Calculated properties

formula & space group & case & functional & result \\
\hline
ordered Mg$_{0.8}$Cd$_{0.2}$O & C2/m & - & HSE06 with spin-orbit coupling where it matters, over all directions & mean electron mass 0.35 m_e \\
Y4Pt2N & P4/mmm & interstitial He & r²SCAN & change of the cell's net moment with one He atom added 0.15 μB \\
Zr$_2$W$_3$Re & P6$_3$/mmc & - & r²SCAN & net moment 0.00 μB/atom \\
ReCoNi12Zn2 & P4/mmm & - & r²SCAN & shear modulus 104 GPa; Young's modulus 270 GPa \\
Mo$_5$O$_{12}$ & Ia-3d & - & r2SCAN+U, for its lowest face & surface energy 0.79 J/m²; ionisation energy of the face 6.40 eV \\
KTiW$_6$Si$_{14}$N$_{28}$ & P-6 & - & r2SCAN+rVV10 & net moment 0.00 μB/atom \\
Sb10F29 & Cm & - & r2SCAN+rVV10 & volume 15.8 Å³/atom \\
Ba$_3$Bi$_2$O & Cmcm & (110) face & r2SCAN+rVV10 & surface energy 0.52 J/m2 \\